r2SCAN-D4//ωB97X-D3(BJ) run on the gas-phase ion-pair formation e⁻ + SnH3 → SnH2⁺ (as loosely held pieces) + H⁻ + e⁻ (remark: not checked against measurements) finished: thermochemical threshold energy at 0 K = 9.29 eV
B2GP-PLYP-D3(BJ)//ωB97X-D3(BJ) run on gas-phase dissociative electron attachment e⁻ + Ta(allyl)Cl4 → Ta(allyl)Cl3⁻ + Cl (remark: not checked against measurements) finished: thermochemical threshold energy at 0 K = 1.14 eV
PBE0-D3(BJ)//ωB97X-D3(BJ) run on gas-phase dissociative ionization e⁻ + AsH(NHMe)2 → As(NHMe)2 + H⁺ + 2 e⁻ (remark: not checked against measurements) finished: thermochemical threshold energy at 0 K = 16.46 eV
r2SCAN-D4//ωB97X-D3(BJ) run on gas-phase ion-pair formation e⁻ + MoCp2Br2 → MoCp2Br⁺ + Br⁻ + e⁻ (remark: not checked against measurements; a ground state's spin is unsure) finished: thermochemical threshold energy at 0 K = 5.33 eV
ωB97M-V//ωB97X-D3(BJ) run on gas-phase dissociative electron attachment e⁻ + Ru(MeCp)(dmpd) → Ru(dmpd)⁻ + MeCp, dmpd: 2,4-dimethylpentadienyl (remark: not checked against measurements) finished: thermochemical threshold energy at 0 K = 4.86 eV
r2SCAN-D4//ωB97X-D3(BJ) run on gas-phase dissociative electron attachment e⁻ + GeCl(OEt) → Ge(OEt)⁻ + Cl (remark: not checked against measurements) finished: thermochemical threshold energy at 0 K = 3.52 eV
B2GP-PLYP-D3(BJ)//ωB97X-D3(BJ) run on gas-phase dissociative electron attachment e⁻ + Et2S → CH3CHSCH2CH3 + H⁻, parent molecule: diethyl sulfide (remark: not checked against measurements) finished: thermochemical threshold energy at 0 K = 3.31 eV
r2SCAN-D4//ωB97X-D3(BJ) run on gas-phase dissociative ionization e⁻ + EtOH → CH2CH2OH⁺ (rearranged) + H + 2 e⁻, parent molecule: ethanol finished: thermochemical threshold energy at 0 K = 10.56 eV